{"compound": "O2 as a molecular interstitial in a low-density model of amorphous InGaZnO4 at 5.53 g/cm³", "method": "HSE06 (relaxed in HSE06)", "remark": "a learned potential made the glass; not checked against measurements, and a related check on crystals missed", "std. dev. of the (0/-2) CTL over sites bordering voids [eV]": 0.27, "std. dev. of the (0/-1) CTL over sites bordering voids [eV]": 0.40, "std. dev. of the (-1/-2) CTL over sites bordering voids [eV]": 0.26}
{"compound": "(100)-oriented Si slab with a 2×1 reconstruction and every dimer atom singly terminated by F", "system": "one impact of a neutral 25 eV Ar atom, incident along the normal, on a line that passes 1.28 Å from F 1.5 Å above the top and 1.26 Å from Si at the top, slab at 0 K", "method": "r2SCAN molecular dynamics", "remark": "one trajectory, not a mean", "residual kinetic energy of the retained atoms when the run ends at 416 fs [eV]": 7.01, "rise in the system's potential energy when the run ends at 416 fs [eV]": 10.93, "cumulative energy removed by heat-bath damping at the end of the run (t = 416 fs) [eV]": 5.34}
{"compound": "polar orthorhombic (Pca21) HfO2 with Ce on 3.12% of the cation sites", "system": "stress-free, one quasi-random Hf31CeO64 cell, single domain, axis 1 the long one and 3 along the polarization as counted from fluorite", "method": "GGA-PBEsol", "remark": "not checked against measurements", "33 component of the piezoelectric stress tensor e [C/m²]": -1.39, "31 component of the piezoelectric stress tensor e [C/m²]": -1.51, "32 component of the piezoelectric stress tensor e [C/m²]": -1.41, "15 component of the piezoelectric stress tensor e [C/m²]": -0.21, "24 component of the piezoelectric stress tensor e [C/m²]": 0.68}
{"compound": "O diffusion along the coincidence interface of Cu(111) with Ti-terminated TiN(111)", "system": "matched at 4:3 surface cells, rotated by 30°, TiN strained by -2.4% and -2.4%", "method": "RPBE", "remark": "the same calculation in r2SCAN missed its lab check; an idealized interface", "activation energy for diffusion along [-101] (including any defect formation energy) [eV]": 0.65, "activation energy for diffusion along [1-21] (including any defect formation energy) [eV]": 0.65, "change in diffusion activation energy from bulk to boundary (direction of lowest activation energy) [eV]": 0.18, "Qgb,min − Q_bulk + E_seg [eV]": -2.68}